First-principles data

According to PBE, HgMoNSb [P3m1] has a ΔEf of 0.6 eV per atom.